optB88-vdW//rev-vdW-DF2 run on adsorbed AlI₃ on the Al-terminated ZrAl₃(110) slab in the D0₂₃ structure (remark: the same calculation in rev-vdW-DF2 missed its lab check; some starts fell apart, so it may be short-lived) finished: adsorption energy, with more negative values meaning stronger binding = -2.51 eV, energy of formation from Al(s), HI(g) and H₂(g) = -5.46 eV
harmonic transition-state theory on r2SCAN+rVV10//rev-vdW-DF2 run on reaction Si2H6* → 2 SiH3* on Ni/Si-terminated NiSi(111) precovered with 0.6 iPr-dad per nm², 1.54 nm² cell, iPr-dad: 1,4-diisopropyl-1,4-diazabutadiene (remark: the same calculation in rev-vdW-DF2 missed its lab check on clean surfaces' barriers) finished: log10 of the reverse rate coefficient in s⁻¹ per surface site at 300 °C, for unit coverages of the reacting species = -5.6, log10 of the reactive uptake coefficient at 300 °C, excluding site blocking by the layer = -2.8
r2SCAN+rVV10 run on α-cristobalite SiO₂(101) terminated by 4.9 non-geminal single silanol groups per nm², reaction O-Y(MeCp)2* + O3 → O-Y(MeCp)(MeCpO3)* (oxidant's insertion; following O-H* + Y(MeCp)3 → O-Y(MeCp)2* + MeCpH; the grafted Y is bonded to one O and one OH of the surface), periodic surface cell, 1.63 nm² (remark: not checked against measurements) finished: energy change on going from the separated reactants to the product = -1.27 eV
HSE06-D3(BJ)//r2SCAN+rVV10 run on otherwise clean GaAs(110), reaction AsH3(g) + Cl* → AsH2* + HCl(g) (exchange with a surface group; the molecule's H atom bonds to the surface group's Cl atom, and the rest of the molecule stays on the surface) at a surface Ga atom, a neighbouring As bears H, 1.35 nm² cell (remark: not checked against measurements; the barrier may be largely the molecule's release from another site) finished: activation energy with respect to the adsorbed reactant = 1.43 eV, apparent activation energy (TS relative to the separated reactants) = 0.36 eV, ΔE‡_rev (adsorbed products) = 0.03 eV, E_a,overall incl. desorption (largest energy increase from any state to a later one) = 1.80 eV
PBEsol on HSE06 geometries run on wurtzite AlN (P63mc), W on Al's site, charge 0, spin 3/2, about Cs symmetry, nucleus: Al with 4 N at 1.87 to 1.90 Å, 3.1 Å from the atom with the most spin, mean of 2 alike (remark: the ground state is unsure) finished: ²⁷Al nuclear quadrupole coupling constant (NQCC) = 3.72 MHz, spin-up minus spin-down electron count in the atom's Voronoi cell = 0.012 electrons
HSE06 run on m-HfO₂, Cu interstitial neighboring a Sc-on-Hf substitution, charge -1, spin 1/2, about C1 symmetry, nucleus: Cu with 3 O at 1.94 to 2.27 Å, 1 Sc at 2.58 Å and 3 Hf at 2.58 to 2.75 Å, part of the defect and with the most spin (remark: this charge is never the stable one) finished: spin-up minus spin-down electron count in the atom's Voronoi cell = 0.260 electrons, PAW-sphere s spin population of the atom = 0.073 electrons, N_p↑ − N_p↓ in the atom's PAW sphere = 0.034 electrons, N_d↑ − N_d↓ in the atom's PAW sphere = 0.007 electrons
r2SCAN+rVV10 run on Re_n (n = 2) on O-precovered Mo(110) (½ ML O in threefold hollows, 2×1 periodicity), lowest-energy isomer located, incl. any surface reaction (remark: this method missed its lab check; it reacts with the surface, and a lower structure may well be missing) finished: cluster binding energy per atom vs. separated adatoms on the surface (positive = bound) = 1.17 eV, formation energy per metal atom (reference: bulk metal) = 2.02 eV, energy released per atom on forming the adsorbed cluster from free gas-phase atoms (positive if exothermic) = 5.94 eV
HSE06 run on wurtzite BeO (P63mc), Bi on Be's site (remark: a further charge may be stable) finished: highest thermodynamically stable charge state = 3 e, q_min (lowest stable charge state) = -5 e
r2SCAN run on corundum (Al₂O₃), Ir interstitial, charge state +1 finished: mean QTAIM charge q(O) of 2 atoms 3.6 Å from the centre of the defect = -1.67 e, QTAIM charge of a single O atom 3.8 Å away from the defect centre = -1.67 e
r2SCAN+rVV10 run on Ge(100)-(2×1) saturated with coadsorbed OH and H (one of each per dimer, OH in a same-side arrangement along the row), etch step (*Ge)2(*GeH)Ge(OH) + HF(g) + HF(g) → (*Ge)2(*GeH)GeF + HF(g) + H2O(g) (HF replacing OH, with a second HF as the proton's relay), reacting Ge with initial Ge–O 1.80 Å and Ge–Ge 2.44, 2.45, 2.52 Å, 1.80 Å bond cleaved, 1.28 nm² supercell finished: change Δp in the outward component of the cell's electric dipole moment from the starting surface to the activated complex = -0.18 e Å, Hirshfeld charge on the reacting Ge atom at the transition state = 0.23 e, Hirshfeld charge on the reacting O atom at the transition state = -0.23 e, outward dipole difference per cell, μ_final − μ_initial, between the surfaces after and before the step, with any gaseous product desorbed = -0.18 e Å
rev-vdW-DF2 run on bare tetragonal SrTiO3(001), SrO-ended, ordered monolayer of the carboxylic acid C19H38O2 (R-COOH → RCOO* + H*, R = octadecyl, H* on a surface anion) (remark: not checked against measurements; a small difference, which magnifies errors) finished: reaction energy ΔE_r per molecule inserted into the monolayer (from 3.30 to 4.95 molecules/nm², negative if downhill) = -2.9 eV
ωB97M-V//ωB97X-D3(BJ) run on exchange reaction ZrCl₄(g) + SiF₄(g) → ZrCl₃F(g) + SiClF₃(g) (remark: not checked against measurements) finished: enthalpy of reaction at 298 K = 29.5 kJ mol⁻¹, ΔG_r at 1 bar and 100 °C = 19.8 kJ mol⁻¹, ΔG_r at 1 bar and 200 °C = 16.9 kJ mol⁻¹, ΔG_r at 1 bar and 300 °C = 13.9 kJ mol⁻¹, ΔG_r at 1 bar and 400 °C = 10.8 kJ mol⁻¹
harmonic transition-state theory on optB88-vdW//rev-vdW-DF2 run on elementary step CH₂CCHCCH* + * → CHCCHCCH* + H* on Ir(100) (remark: the same calculation in rev-vdW-DF2 missed its lab check on barriers) finished: log10(k_1/s⁻¹), forward step, T = 200 °C = 6.7, log10(k_1/s⁻¹), forward step, T = 300 °C = 7.8, log10(k_1/s⁻¹), forward step, T = 400 °C = 8.6, log10 of the reverse rate coefficient in s⁻¹ per surface site at 300 °C, for unit coverages of the reacting species = 6.9, log₁₀ of the surface reaction probability per collision from the gas phase at 300 °C = 0.0
HSE06 on r2SCAN geometries run on non-crystalline In–Ga–Zn oxide with [In]:[Ga]:[Zn] = 1:2:1, O atom (bonded to 2 In and 1 Ga; 2.56 Å from the defect) at an O vacancy holding one H (charge -1; as H on metal; the missing O was bonded to 2 In and 1 Ga; nearest metals Zn at 1.6 Å, Ga at 1.7 Å, In at 2.3 Å, In at 2.5 Å and In at 3.7 Å) (remark: such values missed their lab check; a learned potential made the glass; metals trap two of the electrons, and in HSE06 such forms are almost never as stable as charge +1) finished: nuclear quadrupole coupling constant C_Q of ¹⁷O = 6.68 MHz
HISS run on extra O atom at an interstitial site near the amorphous ZrO₂/amorphous Al₂O₃ interface, 5.3 Å into amorphous ZrO₂ from interface 1, bonded to 1 O + 2 Zr at charge +2 and to 3 Zr at charge -2 (remark: one site in one model; a metastable level in HSE06; not converged with the cell's size; its depth differs with its charge; the same calculation in HSE06 missed its lab check) finished: ε(0/-1) − E_VBM, a-ZrO₂ = 3.18 eV, ε(-1/-2) − E_VBM, a-ZrO₂ = 1.30 eV
r2SCAN run on cubic ordered Ga₀.₈₇₅Al₀.₁₂₅As (F4̄3m), Ti interstitial, ordered alloy finished: minimum Ti–Ga interatomic distance in charge state +2 = 2.64 Å, minimum Ti–Ga interatomic distance in charge state +1 = 2.60 Å
r2SCAN+rVV10 run on CoF₂ (110) surface, top Co atom (originally bonded to 5 F) carrying 2 hfac (the surface has 2 F fewer), 1.25 nm^2 surface supercell finished: Bader charge on Co = 1.51 e, Q_Bader(ligands, total) = -1.48 e, distance the Co atom is displaced outwards = 0.21 Å, smallest bond length linking the cobalt atom to the surface = 2.00 Å, number of unbroken bonds between the Co atom and the surface = 4
harmonic transition-state theory on rev-vdW-DF2 run on the reaction SiBrI2* → SiBrI* + I* on Mo/Si-terminated tetragonal MoSi2(110) (remark: this method missed its lab check on barriers; further bonds break past the saddle) finished: log10(k_1/s⁻¹), forward step, T = 200 °C = 11.2, log10(k_1/s⁻¹), forward step, T = 300 °C = 11.4, log10(k_1/s⁻¹), forward step, T = 400 °C = 11.5, log10 of the reverse rate coefficient in s⁻¹ per surface site at 300 °C, for unit coverages of the reacting species = 9.6
RPBE//rev-vdW-DF2 run on CH₃O adsorbed on the Ru(0001) surface precovered with 2.9 × 10^14 CH₂CHCH₂/cm², cell cross-section 1.02 nm^2 (remark: the same calculation in rev-vdW-DF2 missed its lab check on clean surfaces) finished: ΔE_form with CH₄, H₂O and H₂ gases as the energy reference = 1.52 eV, ΔΔE_ads vs. clean surface (positive = weaker binding) = 0.34 eV
r2SCAN run on ordered Hf₀.₅Zr₀.₅O₂ (Pc), H interstitial neighboring a C-on-O substitution, O site, 1 Hf + 2 Zr neighbours at a mean 2.11 Å, net moment 0 μB at charge +3 and 1 μB at charge +2, metastable form at charge +2 (remark: it has rearranged away from the named sites; one charge is never the lowest (negative U)) finished: mass-weighted lattice relaxation ΔQ between the +3 and +2 charge states = 4.03 amu^½ Å, maximum displacement of any atom between the q = +3 and q = +2 geometries = 0.44 Å
r2SCAN run on a-GaZnO (Ga:Zn = 1:2), Ga atom (bonded to 4 O; 3.43 Å from the defect) at an O vacancy (charge 0; the missing O was bonded to 4 Zn; nearest metals Zn at 1.7 Å, Zn at 1.8 Å, Zn at 2.0 Å, Zn at 3.1 Å and Zn at 3.3 Å) (remark: not checked against measurements; a learned potential made the glass; with the core hole its sign may differ) finished: initial-state Ga 1s core-level binding energy shift relative to the Ga average in the defect-free film = 0.24 eV, initial-state gallium 1s core-electron binding energy minus that of the same atom without the defect = -0.18 eV
DD-RSH-CAM run on trigonal Te (P3121), Cl on Te's site (remark: an unsure finite-size correction; spin-orbit coupling matters here, and is left out; a charge may not be stable; this method missed its lab check) finished: (+/0) thermodynamic transition level below the conduction band edge = 0.13 eV, (0/-) thermodynamic transition level below the conduction band edge = 0.10 eV
r2SCAN run on amorphous In-Ga-Zn oxide (In:Ga:Zn = 4:1:1), metal with a share of the trapped electrons at an O vacancy (charge 0) (remark: such values missed their lab check; a learned potential made the glass; some sites aren't minima in HSE06) finished: gallium-71 quadrupolar coupling magnitude C_Q averaged across 8 sites where the atom is gallium = 16.3 MHz, minimum absolute ⁷¹Ga quadrupolar coupling constant C_Q among 8 sites where that atom is Ga = 9.7 MHz, highest gallium-71 quadrupolar coupling magnitude C_Q across 8 sites where the atom is gallium = 22.2 MHz, 1σ spread in the absolute ⁷¹Ga quadrupole coupling constant C_Q across 8 sites where the atom is Ga = 4.3 MHz
HSE06+rVV10 on r2SCAN+rVV10 geometries run on lone Re adatom on a suspended 1H-MoS₂ sheet, one layer thick, where the three S columns around one ring are vacant (remark: the same calculation in r2SCAN+rVV10 missed its lab check; a lower state that displaces an atom of the sheet isn't counted) finished: E_sheet + E_free atom − E_sheet+atom at the most stable site = 6.21 eV, relative energy of the deepest site (zero: adatom on pristine sheet) = -4.89 eV